Simulation summary

Task: estimate the r2SCAN+rVV10 result for a (001)-oriented ordered In0.5Al0.5Bi surface (space group No. 115).
Answer: surface energy 0.56 J/m2

Q: What does DFT-r2SCAN give for a (11-21)-oriented ZrRuAs surface (space group No. 189)?
A: The surface energy is 1.47 J/m2.

Task: estimate the r2SCAN+rVV10 result for the (10-10) surface of Zn2TeSe (space group P3m1).
Answer: surface energy 0.40 J/m2

Task: estimate the r2SCAN+rVV10 result for a (103)-oriented Mg3Hg12WS16 surface (space group No. 217) (remark: perhaps lowered by a distortion).
Answer: surface energy 0.32 J/m2

Task: estimate the RPBE result for a (100)-oriented B2 FeCo surface (space group No. 221).
Answer: surface energy 2.31 J/m2

Task: estimate the DFT-r2SCAN result for a (30-31)-oriented V3C surface (space group No. 182).
Answer: surface energy 3.01 J/m2

Q: What does DFT-r2SCAN give for a (111)-oriented In4SiS4 surface (space group No. 205)?
A: The surface energy is 0.59 J/m2.

Task: estimate the DFT-r2SCAN result for a (010)-oriented HfTaB3 surface (space group No. 63).
Answer: surface energy 4.02 J/m2

Task: estimate the r2SCAN+rVV10 result for a (101)-oriented CuCd2GaTe4 surface (space group No. 82) (remark: may be polar).
Answer: surface energy 0.60 J/m2

Task: estimate the DFT-r2SCAN result for a (40-1)-oriented Pd13Ga5 surface (space group No. 12).
Answer: surface energy 1.48 J/m2

Q: What does DFT-r2SCAN give for a (10-11)-oriented Pd2BiTe surface (space group No. 187)?
A: The surface energy is 0.65 J/m2.

Q: What does DFT-r2SCAN give for a (310)-oriented La3SbI3 surface (space group No. 214)?
A: The surface energy is 0.38 J/m2.

Task: estimate the DFT-PBEsol result for a (101)-oriented MgRh3 surface (space group No. 44).
Answer: surface energy 2.05 J/m2

Q: What does DFT-PBEsol give for a (11-23)-oriented LiNbO3-type ZnSnO3 surface (remark: may be polar)?
A: The surface energy is 1.55 J/m2.

Task: estimate the DFT-r2SCAN result for a (10-10)-oriented ScNi5 surface (space group No. 191).
Answer: surface energy 2.16 J/m2

Q: What does DFT-r2SCAN give for a (101)-oriented AgInTe2 surface (space group No. 122)?
A: The surface energy is 0.30 J/m2.

Task: estimate the r2SCAN+rVV10 result for the (001) surface of CdC4HO4N3·2H2O (space group P21/c).
Answer: surface energy 0.42 J/m2

Task: estimate the DFT-r2SCAN result for a (210)-oriented inverse perovskite Lu3InN surface.
Answer: surface energy 1.60 J/m2

Q: What does r2SCAN+rVV10 give for a (11-2)-oriented Sr2(O2)F2 surface (space group No. 12)?
A: The surface energy is 0.73 J/m2.

Q: What does DFT-r2SCAN give for the (11-23) surface of ErBiO3 (space group R3c) (remark: perhaps lowered by a distortion)?
A: The surface energy is 0.99 J/m2.

Q: What does DFT-r2SCAN give for the (110) surface of Ba2ZnWO6 (space group Fm-3m)?
A: The surface energy is 0.96 J/m2.

Task: estimate the DFT-r2SCAN result for the (100) surface of AgMgGaTe3 (space group Cm) (remark: may be polar).
Answer: surface energy 0.36 J/m2

Q: What does DFT-r2SCAN give for a (211)-oriented ZrMo2 Laves phase surface?
A: The surface energy is 2.82 J/m2.

Task: estimate the DFT-r2SCAN result for the (210) surface of Sc2Au (space group Pnma).
Answer: surface energy 1.46 J/m2

Q: What does DFT-r2SCAN give for the (211) surface of Ta4CoBe (space group I422) (no spin)?
A: The surface energy is 2.73 J/m2.

Task: estimate the DFT-r2SCAN result for a (10-10)-oriented Ca3SiO5 surface (space group No. 186).
Answer: surface energy 1.28 J/m2

Task: estimate the DFT-r2SCAN result for the (111) surface of Ti3GaH (space group Pm-3m).
Answer: surface energy 1.92 J/m2

Q: What does DFT-r2SCAN give for a (111)-oriented Hf2Ti3Si4 surface (space group No. 92)?
A: The surface energy is 2.32 J/m2.

Task: estimate the DFT-r2SCAN result for a (112)-oriented TaBO4 surface (space group No. 141).
Answer: surface energy 1.10 J/m2

Task: estimate the DFT-r2SCAN result for a (10-11)-oriented LaHgGa surface (space group No. 187).
Answer: surface energy 0.70 J/m2

Q: What does DFT-r2SCAN give for a (100)-oriented Ca3Al2O6 surface (space group No. 1) (remark: may be polar)?
A: The surface energy is 0.87 J/m2.

Q: What does DFT-r2SCAN give for a (203)-oriented Ti2NbC3 surface (space group No. 62)?
A: The surface energy is 1.63 J/m2.